Computed values

* Cu2TaO4 [Ccc2]: r²SCAN largest atomic moment 0.64 μB, magnetisation 0.00 T, lead of parallel spins over the best other order -13 meV per magnetic atom
* sodium magnesium scandium telluride NaMgScTe3 [R3m]: r²SCAN density 4.31 g/cm³, energy above competing phases 23 meV/atom, cohesive energy 3.54 eV/atom
* titanium vanadium oxide Ti3V10O16 [P1]: r2SCAN+U (remark: the magnetic order is undecided) net magnetic moment 0.00 μB/atom
* CoS2 [P63/mmc]: r²SCAN net magnetic moment 0.33 μB/atom; vs experiment: CoS2 (Pa-3): saturation moment per atom = 0.28 μB (bulk, printed per Co atom)
* aluminium telluride [C2/m], NM calculation: r2SCAN+rVV10 density 4.36 g/cm³, cohesive energy 3.50 eV/atom; vs experiment: Al2Te3 (disordered-vacancy wurtzite type, P63mc): density = 4.54 g/cm³; Al2Te3 (phase not stated): cohesive energy = 3.36 eV per atom (heats of formation)
* CsRbCu4F12 [I-4m2]: r2SCAN+rVV10 shear modulus 25 GPa, Young's modulus 68 GPa
* Gd2NiO4 [I4/mmm]: r2SCAN+U density 8.44 g/cm³, energy above competing phases 144 meV/atom
* BaPt5In2 intermetallic [P-3m1]: r²SCAN net magnetic moment 0.00 μB/atom
* cobalt monocarbide [P6_3/mmc]: the RPA on formation and cohesion (on r2SCAN's orbitals) (remark: from ferromagnetic hcp Co) formation energy by the RPA 0.69 eV per atom
* Ni3SnTe4 [R3m]: r2SCAN+rVV10 density 7.74 g/cm³, energy above competing phases -2 meV/atom, cohesive energy 3.80 eV/atom, states at Fermi level 0.44 per eV per atom
* BaTiS3 [Cc], gap: own, wavelength: 589, thickness: 500: r2SCAN with independent particles and r2SCANh's gap spread of the onset of absorption between polarisations 0.15 eV, absorption coefficient at 589 nm 18.98 per μm, limiting solar efficiency of a film 500 nm thick 23.0 %, electronic permittivity by independent particles 7.95
* LiMnPt [P4/mmm]: r²SCAN largest atomic moment 4.08 μB, magnetisation 0.00 T, size of the spin polarisation at Fermi level 0.00 %, lead of parallel spins over the best other order -159 meV per magnetic atom
* ZrSnGe [Cmcm]: r²SCAN density 6.94 g/cm³, energy above competing phases 93 meV/atom, cohesive energy 4.77 eV/atom, states at Fermi level 0.41 per eV per atom
* rutile-type zirconium dioxide: r2SCAN+U net magnetic moment 0.00 μB/atom
* MnFe2Ir intermetallic [Amm2]: r²SCAN largest atomic moment 3.64 μB, magnetisation 2.20 T, size of the spin polarisation at Fermi level 46 %, lead of parallel spins over the best other order 6 meV per magnetic atom
* CuNb2O6 [Pbcn]: r2SCAN+U net magnetic moment 0.00 μB/atom